## Al3AsSb2(100) (space group No. 119), 10.6 Å film
r2SCAN+rVV10 results
IP: 5.11 eV

## Pb3SSe2(010) (space group No. 11), 8.5 Å film
DFT-PBEsol results
IP: 4.66 eV